Simulation summary

BEEF-vdW run on tetragonal LaPdIn₄Ga₂ in P4/mmm finished: average DOS within approximately ±0.4 eV of the Fermi level = 0.347 states/eV per atom
DFT (r2SCAN) run on monoclinic RhNiSi₄ in C2/m finished: average DOS within approximately ±0.4 eV of the Fermi level = 0.199 states/eV per atom